Compound; Symmetry; Case; Method; Remark; Result
HfSiO4; I41/amd, No. 141; defect pair of a P substitutional on Si and a P substitutional on Si (PSi–PSi), charge +1, spin 1/2, about C1 symmetry, nucleus: O with 1 P at 1.68 Å and 2 Hf at 2.13 to 2.15 Å, 1.68 Å from the atom with the most spin; r2SCAN on HSE06 geometries; this charge is never the stable one; "¹⁷O quadrupole coupling constant -3.99 MHz; Voronoi spin population of the atom 0.166 electrons"
low quartz (SiO2); -; defect pair of an Al substitutional on Si and Na in an interstitial position (Al(Si)–Na(i)), charge +1, spin 1/2, about C1 symmetry, nucleus: O with 2 Si at 1.60 to 1.63 Å, 2.57 Å from the atom with the most spin; r2SCAN on HSE06 geometries; HSE06, which gave the structure, may spread the hole too far; "¹⁷O quadrupole coupling constant -4.65 MHz; Voronoi spin population of the atom 0.077 electrons"
ferroelectric orthorhombic HfO2; -; defect pair of a Ta substitutional on Hf and an Y substitutional on Hf (TaHf–YHf), charge -1, spin 1/2, about C1 symmetry, nucleus: O with 3 Hf at 2.13 to 2.25 Å and 1 Ta at 2.14 Å, 2.14 Å from the atom with the most spin; HSE06; "the electron may be partly the host's own; the sign means little, as η is near 1"; "¹⁷O quadrupole coupling constant 1.02 MHz; asymmetry of the EFG tensor 0.96"
anatase TiO2; -; defect pair of a F substitutional on O and an Y substitutional on Ti (FO–YTi), charge +1, spin 1/2, about C2v symmetry, nucleus: O with 3 Ti at 1.92 to 1.99 Å, 2.69 Å from the atom with the most spin, mean of 4 alike; HSE06; "a lower, rearranged state exists; the sign means little, as η is near 1"; "¹⁷O quadrupole coupling constant 1.18 MHz; asymmetry of the EFG tensor 0.96"
alpha-Al2O3; R-3c; C on O's site next to interstitial Cu, charge +1, spin 1, about C1 symmetry, nucleus: O with 4 Al at 1.84 to 2.03 Å, 2.58 Å from the atom with the most spin; r2SCAN on HSE06 geometries; -; "¹⁷O quadrupole coupling constant 2.33 MHz; Voronoi spin population of the atom 0.053 electrons"
wurtzite ZnO; P63mc; In on Zn's site next to N on O's site, charge +1, spin 1/2, about C1 symmetry, nucleus: O with 4 Zn at 1.97 to 1.99 Å, 3.14 Å from the atom with the most spin; r2SCAN on HSE06 geometries; -; "¹⁷O quadrupole coupling constant 0.37 MHz; Voronoi spin population of the atom 0.041 electrons"
β-Ga2O3; C2/m; Fe on Ga's site next to N on O's site, charge +1, spin 5/2, on the Ga site with 6 O at a mean 2.00 Å and the O site with 3 Ga at a mean 1.87 Å, about Cs symmetry, nucleus: O with 3 Ga at 1.87 to 2.09 Å and 1 Fe at 2.01 Å, 2.01 Å from the atom with the most spin; r2SCAN on HSE06 geometries; -; "¹⁷O quadrupole coupling constant -2.51 MHz; Voronoi spin population of the atom 0.116 electrons"
monoclinic ZrO2; P21/c, No. 14; Au substitutional on Zr (AuZr), charge -2, spin 1/2, about C1 symmetry, nucleus: O with 3 Zr at 2.15 to 2.22 Å and 1 Au at 2.22 Å, 2.22 Å from the atom with the most spin; r2SCAN on HSE06 geometries; -; "¹⁷O quadrupole coupling constant -2.79 MHz; Voronoi spin population of the atom 0.127 electrons"
ordered Hf0.5Zr0.5O2; Pc, No. 7; defect pair of a Ga substitutional on Hf and an O-site vacancy (GaHf–VO), polar orthorhombic phase, Hf and Zr in alternate (001) planes, charge -2, spin 1/2, on the O site with 2 Hf and 1 Zr at a mean 2.11 Å, about C1 symmetry, nucleus: O with 1 Hf at 2.02 Å, 1 Ga at 2.04 Å and 1 Zr at 2.15 Å, 4.19 Å from the atom with the most spin; r2SCAN on HSE06 geometries; -; "¹⁷O quadrupole coupling constant -2.26 MHz; Voronoi spin population of the atom 0.018 electrons"
rutile GeO2; P42/mnm, No. 136; defect pair of an As substitutional on Ge and H in an interstitial position (As(Ge)–H(i)), charge +1, spin 1/2, about C1 symmetry, nucleus: O with 2 Ge at 1.88 to 1.89 Å and 1 As at 1.92 Å, 1.92 Å from the atom with the most spin; r2SCAN on HSE06 geometries; this charge is never the stable one; "¹⁷O quadrupole coupling constant 8.06 MHz; Voronoi spin population of the atom 0.084 electrons"
hexagonal La2O3; P-3m1; Ni on La's site, charge 0, spin 3/2, about C3v symmetry, nucleus: O with 1 Ni at 1.94 Å and 3 La at 2.35 Å, 1.94 Å from the atom with the most spin; r2SCAN on HSE06 geometries; -; "¹⁷O quadrupole coupling constant -4.13 MHz; Voronoi spin population of the atom 0.169 electrons"
cubic Y2O3; Ia-3, No. 206; defect pair of a Ge substitutional on Y and a N substitutional on O (GeY–NO), charge -1, spin 1/2, on the Y site with 6 O at a mean 2.28 Å, about C1 symmetry, nucleus: O with 3 Y at 2.15 to 2.21 Å, 2.84 Å from the atom with the most spin; r2SCAN on HSE06 geometries; this charge is never the stable one; "¹⁷O quadrupole coupling constant 0.93 MHz; Voronoi spin population of the atom 0.019 electrons"